First-principles data

Calculations on the third transition state in the aqueous cleavage of the Sc-O bond of ScF2(H2O)-OSc(OH)2(H2O) (a cluster model of Sc2O3) by F⁻ (3 further explicit waters, etchant at 1 mol/L, a path on which the metal first binds the new group; at this point: Sc-O breaks) with ωB97M-V/SMD//B3LYP-D4 yield a Sc-O Wiberg bond order (bond to the leaving group) of 0.08, an intrinsic atomic orbital charge on the central Sc of 1.44 e and an intrinsic atomic orbital charge on the leaving O of -0.70 e.
With ωB97M-V/SMD//B3LYP-D4, we obtain for the fourth transition state in the aqueous cleavage of the Sc-O bond of Sc(OH)2(H2O)-OSi(OH)3 (a cluster model of a silicate of Sc) by HF2⁻ (3 further explicit waters, etchant at 1 mol/L, a path on which the metal first binds the new group; at this point: Sc-O breaks) a Sc-O Wiberg bond order (bond to the leaving group) of 0.10, an intrinsic atomic orbital charge on the central Sc of 1.42 e and an intrinsic atomic orbital charge on the leaving O of -0.93 e.